We ran rev-vdW-DF2 on the reaction SiH3CH3* → SiH2CH3* + H* on Ru/Si-terminated CsCl-type RuSi(110) precovered with 14.4 Si per nm² (0.97 nm² cell) (remark: this method missed its lab check on clean surfaces' barriers; it binds differently on the clean surface) and found that its change in transition-state energy from the clean surface, with both energies relative to the gas is 1.77 eV. When a top Ga atom (originally bonded to 3 N and 3 F) carrying 2 NMe2 (the surface has 2 F fewer) on GaN(0001) with 3 F per 4 outermost Ga atoms (surface unit cell of 1.40 nm²) is calculated with r2SCAN+rVV10 (remark: a state may be metastable; the polar slab has an unscreened field), the q_Bader(Ga) is 1.73 e, the combined Bader charge of the ligands is -0.86 e, the outward atomic displacement of Ga is 0.22 Å, the shortest Ga–surface bond length is 2.04 Å and the number of remaining Ga–surface bonds is 3. We ran RPBE-D3//r2SCAN+rVV10 on the HCOOH/Si0.5Ge0.5(100) adsorption system, clean p(2×2) substrate with buckled dimers (molecularly adsorbed at 0.82 per nm²) (remark: the same calculation in r2SCAN+rVV10 missed its lab check; one random arrangement of the alloy) and found that its Ead (negative values indicate attraction to the surface) is -0.76 eV. When a bilayer of SnSSe (S-Sn-Se from the bottom) on SnSe2 in AbC CaB stacking (sites lettered from the bottom, anions in capitals, strained to a common lattice) is calculated with rev-vdW-DF2 (remark: not checked against measurements), the potential step ΔV (upper minus lower vacuum) is 322.3 mV. When Zr at the Σ13 (431)[-111] symmetric tilt grain boundary in fcc Cu (substituting for Cu 1.6 Å from the boundary plane, one solute atom per 0.98 nm²) is calculated with DFT (r2SCAN) (remark: this method missed its lab check), the solute segregation energy, referenced to a substitutional site in bulk Cu (negative values favour segregation) is -1.14 eV. When interstitial oxygen just below the silicon-terminated (10-12) surface of TaSi2 (10 O* per cell, areal density 9.8 nm⁻², weakest-binding one moved to its minimum-energy site 2.15–4.3 Å under the surface, other O* staying adsorbed) is calculated with rev-vdW-DF2, the largest atomic displacement in the host lattice caused by all the cell's oxygen atoms together is 1.23 Å and the energy needed to deform the host lattice to accommodate all O atoms in the cell is 5.81 eV. We ran RPBE on r2SCAN geometries on vacancy-assisted antimony migration in titanium aluminum nitride (Ti2AlN) in P6_3/mmc (Al-site substitutional–vacancy pair, vacancy also on the Al site) (remark: the same calculation in r2SCAN missed its lab check) and found that its extrinsic diffusion activation energy (fixed vacancy concentration) is 0.35 eV. When a substitutional carbon impurity at the oxygen site next to a substitutional gallium impurity at the silicon site in α-quartz SiO2 (lowest-energy configuration for each charge state) is calculated with hybrid DFT (HSE06) (remark: the supercell may bias an open shell's anisotropy; not checked against measurements), the gradient of formation energy against tensile biaxial strain, (001) plane, charge -1, p-type limit (EF at VBM) is -90 meV/%, the strain sensitivity of the defect formation energy under [100] uniaxial tensile stress, signed minimum over orientations (q = -1, Fermi level at VBM) is -82 meV/% and the maximum strain derivative of the defect formation energy over orientations, uniaxial tension along [100], charge state -1, Fermi level at the VBM is -9 meV/%. We ran DFT (r2SCAN) on a substitutional nickel impurity at the aluminum site in zinc blende AlAs (lowest-energy configuration for each charge state) (remark: not checked against measurements) and found that its ε(-1/-2) − Ev is 1.77 eV, its pressure derivative of the (-1/-2) level position above the valence-band maximum is 3 meV/GPa and its pressure coefficient of EC − ε(-1/-2) is -23 meV/GPa. We ran ωB97M-V/C-PCM//B3LYP-D4 on the aqueous oxidation of the Si-H bond of SiH-H on an edge of a ten-atom cage cut from silicon and capped with H, as on a (100) face (a cluster model of silicon) by H2O2 with F⁻ (3 further explicit waters, etchant at 1 mol/L, its parts already together, multistep oxidation) (remark: this method missed its lab check) and found that its G_rel of the reactant complex (RC) at 25 °C, with the infinitely separated reactants set to zero is 33.0 kJ/mol, its G_rel of the 1st TS (Si–O formation with 2-fold H transfer, 25 °C, separated reactants as reference) is 74.8 kJ/mol, its free energy of the adduct intermediate relative to the isolated reactants at 25 °C is 66.3 kJ/mol, its Gibbs free energy change from the separate reactants to transition state 2 (O–H bond formation, Si–H and O–O bond rupture, H transfer) at 25 °C is 122.5 kJ/mol and its Gibbs energy ΔG of the post-reactive complex relative to the reactants at infinite separation (25 °C) is -390.0 kJ/mol. We ran rev-vdW-DF2//r2SCAN+rVV10 on the reaction Sn(CF3COO)* + 3 F* → Sn vacancy + SnF3(CF3COO)(g) at a top Sn atom (originally bonded to 5 O and 1 F) on fluorinated rutile SnO2(110), with 9.3 F per nm² (1.29 nm² cell) (remark: not checked against measurements; sensitive to the slab's thickness) and found that its desorption energy (E_des) of the etch product is 4.55 eV. When the recoil ejection of O from the surface of chlorinated m-HfO2(-111) with 2.3 on-top Cl and 6.9 bridge-site Cl per nm² (PKA: O with 4 O–Hf bonds to the surface, depth from topmost atom: 3.14 Å, E_PKA = 13.65 eV, direction: outward normal, cell: 1.31 nm², temperature: 0 K, one trajectory) is calculated with r2SCAN molecular dynamics, the ΔE_pot(t = 4.25 fs) is 1.01 eV, the ΔE_pot(t = 8.78 fs) is 3.17 eV, the ΔE_pot(t = 13.02 fs) is 5.76 eV, the ΔE_pot(t = 19.13 fs) is 8.16 eV, the ΔE_pot(t = 26.32 fs) is 8.65 eV and the ΔE_pot(t = 32.56 fs) is 8.98 eV. When B on Si's site next to Be on Si's site in 4H-SiC in P63mc (in its lowest form at each charge) is calculated with hybrid DFT (HSE06) (remark: not checked against measurements), the ΔE^f (q = 0, hydrostatic, ΔV/V0 = -1.5%) is -133 meV, the ΔE^f (q = 0, hydrostatic, ΔV/V0 = +1.5%) is 120 meV, the change in defect formation energy at -2% biaxial strain in the (001) plane for charge state 0 is -501 meV, the change in defect formation energy at +2% biaxial strain in the (001) plane for charge state 0 is 294 meV, the E_form(ε = -1%) − E_form(ε = 0), uniaxial σ ∥ [100], q = 0, lowest-energy orientation is -135 meV and the E_form(ε = +1%) − E_form(ε = 0), uniaxial σ ∥ [100], q = 0, lowest-energy orientation is 11 meV. When Zn at the Σ5 (310)[001] symmetric tilt grain boundary in fcc Al (substituted for Al, areal solute concentration 0.99 atoms/nm²) is calculated with LAK + Landauer transport (remark: the same calculation in r2SCAN missed its lab check on pure metals' clean boundaries; may not be converged), the segregation-induced change in GB specific resistance is 0.009 fΩ m², the resistance–area product (RA) is 0.359 fΩ m², the mean electron reflection probability is 33.6 % and the areal Landauer conductance is 0.9355 ×10¹⁵ S/m². When an O atom (bonded to 1 Ga at 1.89 Å, 1 W at 1.90 Å and 1 In at 2.22 Å; bonded to the added W; 6.3 Å into the amorphous InGaZnO4 from the other interface) at W on Ga's site with added H (charge +3; spin moment 1 μB; 6.8 Å into the amorphous InGaZnO4 from the interface) in a stack of all-amorphous SiO2-on-InGaZnO4 stack is calculated with PBEsol ΔSCF on HSE06 geometries (remark: atoms' shifts narrowly missed their lab check; one small model of the interface; includes a wider rearrangement of the stack; an unsure alignment), the O 1s binding-energy shift excluding final-state screening, vs. the same atom with no defect is 1.72 eV and the contribution of final-state screening to the oxygen 1s XPS shift compared with the same atom without the defect is -0.48 eV. We ran r2SCAN with semicore states on an O atom (bonded to 1 Ga and 2 Zn at 1.86 to 1.94 Å) in amorphous oxide of Ga and Zn in the atomic ratio 1:1 (pristine, quenched model 8) (remark: such values missed their lab check; a learned potential made the glass) and found that its ¹⁷O NMR quadrupolar coupling parameter C_Q is 3.44 MHz. We ran rev-vdW-DF2 on the reaction MoH2Cp2* → MoHCp2* + H* on Mo(321) precovered with 10.8 H per nm² (1.67 nm² cell) (remark: this method missed its lab check on clean surfaces' barriers) and found that its transition-state energy referenced to the vapour-phase reactant is -3.08 eV and its change in transition-state energy from the clean surface, with both energies relative to the gas is 1.40 eV. When cleavage of SiH3Cl* into SiH3* and Cl* on NiSi(111) with Ni/Si termination and 1.9 preadsorbed EtCp per nm² (1.54 nm² surface supercell) is calculated with harmonic transition-state theory on RPBE//rev-vdW-DF2, the common logarithm of the rate constant of the back reaction in s⁻¹ per site, at 300 °C and unit coverages is -2.4 and the log10 of the reactive sticking coefficient at 300 °C, neglecting site blocking by the layer is -8.3. When a substitutional silicon impurity at the germanium site next to a substitutional yttrium impurity at the germanium site in α-quartz GeO2 (C1-symmetric defect with net charge -1) is calculated with HSE06 at r2SCAN's lattice (remark: the structure may be metastable in r2SCAN), the average Si–O bond length over 3 bonds to the defect Si is 1.618 Å. When a surface Ti atom (bonded to 4 O, and to 2 F of the adsorbate; 1.7 Å below the adsorbate-free surface's top heavy atom) beside reacted NF3 (split into NO (with O from the slab, with no bond to the surface) and 3 × F (on Ti)) on OH-terminated anatase TiO2(001) (4.7 terminal OH nm⁻²) (θ = 0.78 nm⁻²) is calculated with PBEsol ΔSCF on r2SCAN+rVV10 geometries (remark: its lab check passed, but had no case like this; the real surface's full reconstruction is left out; its calibration, in a metal, may not carry over; other products may be lower; less sure, as electrons probably drifted into a level that the hole pulls down; less sure for a transition metal in a compound), the binding energy Eb of the titanium 2p3/2 level with respect to the vacuum level of the surface without adsorbates (calibrated to one measured line) is 463.47 eV. We ran PBEsol (partly with r2SCAN force constants) + T-matrix and Boltzmann transport on Au on Ga's site in zinc-blende GaAs in F-43m (neutral, 2 unpaired electrons, 1e20 defects/cm³) (remark: the same calculation in r2SCAN missed its lab check; leaves out scattering by the defect's spin or reorientation; rough, as its electronic state depends on the k-points) and found that its lattice contribution to thermal conductivity at 300 K including boundary scattering with Lb = 20 nm is 4.48 W/(m K), its lattice contribution to thermal conductivity at 300 K including boundary scattering with Lb = 100 nm is 7.68 W/(m K) and its lattice contribution to thermal conductivity at 300 K including boundary scattering with Lb = 1000 nm is 11.3 W/(m K). We ran harmonic transition-state theory on RPBE//rev-vdW-DF2 on SiH4* + Cl* → SiH3* + HCl* on Ir(111) predosed to 7.8 Cl per nm² (1.03 nm² surface supercell) (remark: a bond is so stretched that an adsorbate may be little more than its pieces; the layer rearranges into a higher form than its reference, and a lower one may exist; an adsorbed state may be short-lived; the search may have missed a lower arrangement of the layer; only an estimate, as no saddle converged) and found that its common logarithm of the rate constant of the back reaction in s⁻¹ per site, at 300 °C and unit coverages is 0.3. We ran r2SCAN-D4//ωB97X-D3(BJ) on the gas-phase ligand exchange Ti(N(CH3)2)2Cl2 + SiH2Cl2 → Ti(N(CH3)2)Cl3 + SiH2ClN(CH3)2 (remark: not checked against measurements; a lower saddle may exist) and found that its enthalpy of the singlet transition state for step 2 of 2 relative to the separated reactants at 298 K is 20.0 kJ/mol. When a Ga atom (bonded to 4 O; 1.89 Å from the defect) at an O vacancy (charge +2; the missing O was bonded to 1 In, 1 Ga and 2 Zn; nearest metals Ga at 1.9 Å, Zn at 2.3 Å, Zn at 2.3 Å, In at 2.8 Å and Zn at 3.4 Å) in amorphous multicomponent oxide with In, Ga and Zn cations in a mole ratio of 1:3:2 is calculated with DFT (r2SCAN) (remark: such values missed their lab check; a learned potential made the glass), the ⁷¹Ga quadrupole coupling C_Q (eQV_zz/h) is 31.3 MHz and the electric field gradient asymmetry parameter is 0.32.